Sn3Se4, Ga on the Sn site (site 1 of 2) in a sheet, 1 out of 12 by DFT-r2SCAN (remark: doubtful: the cells may differ in a second way, such as a distortion that only some of them made, so their differences needn't come from the stated change) → substitution energy -0.5 eV